DFT results

Si–O bond-breaking reaction of the SiO₂ model cluster Si(OH)F₂-OSi(OH)₃ with HF and H₃PO₄ in water, associative reaction path, 1 M etchant as a preformed complex, 3 added explicit waters / PBE0-D3(BJ)/SMD//B3LYP-D4 (remark: this method missed its lab check) / ΔG‡ at 25 °C (maximum rise in G from the reactants or any prior minimum) 35.6 kJ mol⁻¹ / log10 of the pseudo-first-order Eyring rate constant per bond in s⁻¹ at 25 °C and 1 mol/L preassociated etchant 6.6
Si–O bond cleavage in SiF₃-OSiH₃ (SiO₂ cluster model) by acetic acid in aqueous solution, 3 added explicit waters, c(etchant) = 1 mol/L, along the associative path / ωB97M-V/SMD//B3LYP-D4 (remark: this method missed its lab check) / ΔG‡ at 25 °C (maximum rise in G from the reactants or any prior minimum) 50.1 kJ mol⁻¹ / log10(k_Eyring/s⁻¹) per bond at 25 °C with 1 mol/L etchant 4.0 / decimal logarithm of the second-order Eyring rate coefficient per bond in dm³ mol⁻¹ s⁻¹ at 25 °C and infinite dilution 4.0
the aqueous cleavage of the Si-C bond of Si(OH)2-CH2 in the ring Si(OH)2CH2(SiH2CH2) (a cluster model of SiC or SiCO) by acid hydrolysis with H3O⁺, 3 further explicit waters, etchant at 1 mol/L, direct path with no adduct / PBE0-D3(BJ)/SMD//B3LYP-D4 (remark: this method missed its lab check; probably too high, as the hydronium must stay beside the bond) / ΔG‡ at 25 °C (maximum rise in G from the reactants or any prior minimum) 107.2 kJ mol⁻¹ / log10(k_Eyring/s⁻¹) per bond at 25 °C with 1 mol/L etchant -6.0
Si–O bond cleavage in SiH₂(OSiH₃)–OSiH₃ (hydrogen silsesquioxane cluster model) by F⁻ in aqueous solution, 3 added explicit waters, c(etchant) = 1 mol/L, along the associative path / LC-ωPBE-D3(BJ)/SMD//B3LYP-D4 (remark: this method missed its lab check; rough, as its top isn't a saddle) / ΔG‡ at 25 °C (maximum rise in G from the reactants or any prior minimum) 74.5 kJ mol⁻¹ / log10(k_Eyring/s⁻¹) per bond at 25 °C with 1 mol/L etchant -0.3